a free-standing (100) film of 6 cation layers cut from polar orthorhombic (Pca21) ZrO2, polar axis c, 1×2 cell, bare, doped with 2 Ga for Zr and 1 O vacancy per 51 Å² cell, dopants in the outermost cation layer | r²SCAN on r²SCAN+rVV10 geometries (remark: the same calculation in r2SCAN+rVV10 missed its lab check; the doped film is only metastable; the doped film is only metastable with the dopants in the middle) | E_seg of Ga from mid-film, negative = favorable -1.105 eV per Ga
freestanding (001)-oriented monoclinic Hf₀.₅Zr₀.₅O₂ (P21/c) thin film with a thickness of 6 cation layers, Hf and Zr in alternate planes, 2×1 cell, bare, doped with 2 Ga for Hf and 1 O vacancy per 53 Å² cell, dopants in the outermost cation layer at the face with the lower vacuum level before doping | r²SCAN+rVV10 (remark: this method missed its lab check; the doped film is only metastable with the dopants in the middle) | E_seg of Ga from mid-film, negative = favorable -1.006 eV per Ga
a free-standing (110) film of 6 cation layers cut from rutile (P42/mnm) TiO2, 2×1 cell, bare, doped with 2 Ga for Ti and 1 O vacancy per 38 Å² cell, dopants in the outermost cation layer | one-shot HSE06 on r²SCAN+rVV10 orbitals and geometries (remark: the same calculation in r2SCAN+rVV10 missed its lab check) | E_seg of Ga from mid-film, negative = favorable -0.294 eV per Ga